According to r²SCAN+U, Ni1 O2 Rb1 (#122) has an energy of formation of -1.18 eV per atom.